Simulation summary

With r2SCAN on HSE06 geometries, we obtain for the (O_{i}–H_{i}) defect complex in α-quartz SiO2 in P3221, no. 154 (charge 0, spin 1/2, about C1 symmetry, nucleus: O with 2 Si at 1.64 to 1.68 Å, 2.08 Å from the atom with the most spin) a quadrupole coupling eQVzz/h of ¹⁷O of 4.27 MHz and a net spin on the atom (in its Voronoi cell) of 0.259 electrons.